Simulation summary

Tl$_{2}$KF$_{7}$ (Cmmm, no. 65) | r2SCAN meta-GGA | formation energy from the elements -2.25 eV per atom
FrCdP (P4/nmm) | r2SCAN+rVV10 (remark: doubtful: it includes the strain energy of another functional's geometry) | formation energy from the elements -0.43 eV per atom
MgAgCl3 (P21/m) | HSE06 hybrid DFT (remark: doubtful: it includes the strain energy of another functional's geometry) | formation energy from the elements -1.43 eV per atom
Cd$_{3}$MgS$_{2}$Se$_{2}$ (R3m, no. 160) | r2SCAN+D3(BJ)-ATM (remark: doubtful: it includes the strain energy of another functional's geometry) | formation energy from the elements -0.98 eV per atom
Ga$_{2}$O$_{3}$ (Pbcn, no. 60) | r2SCAN meta-GGA | formation energy from the elements -2.01 eV per atom [expt.: Ga2O3 (C2/m): formation enthalpy = -1090 kJ/mol]
Li3PS3O (Cm) | HSE06 hybrid DFT (remark: doubtful: it includes the strain energy of another functional's geometry) | formation energy from the elements -1.36 eV per atom
Ca$_{2}$NBr (R-3m, no. 166) | rSCAN (remark: doubtful: it includes the strain energy of another functional's geometry) | formation energy from the elements -1.70 eV per atom
Au6CuAl2 (Fmmm) | HSE06 hybrid DFT (remark: doubtful: it includes the strain energy of another functional's geometry) | formation energy from the elements -0.25 eV per atom
Sc4SbTe2S2 (C2/m) | r2SCAN+SOC (remark: doubtful: it includes the strain energy of another functional's geometry) | formation energy from the elements -1.65 eV per atom
Al$_{5}$Co$_{4}$Ta (P4/mmm, no. 123) | DFT (PBEsol) | formation energy from the elements -0.54 eV per atom
MoTaO$_{4}$ (I4$_{1}$md, no. 109) | DFT-LDA (remark: doubtful: it includes the strain energy of another functional's geometry) | formation energy from the elements -2.70 eV per atom
Ta2Nb2CN3 (Cm) | WC (remark: doubtful: it includes the strain energy of another functional's geometry) | formation energy from the elements -1.13 eV per atom
NiPtFe$_{2}$ (I-4m2, no. 119) | HSE06 hybrid DFT (remark: doubtful: it includes the strain energy of another functional's geometry) | formation energy from the elements -0.29 eV per atom
SnAu$_{3}$Sc$_{4}$ (R-3m, no. 166) | PET-MAD-S 1.6 (machine-learned potential) | formation energy from the elements -0.79 eV per atom
NiSn2 (Pnma) | r2SCAN+rVV10 | formation energy from the elements -0.09 eV per atom
CaSr$_{2}$BN$_{3}$ (P4/mmm, no. 123) | PET-OMat-S (machine-learned potential) | formation energy from the elements -1.02 eV per atom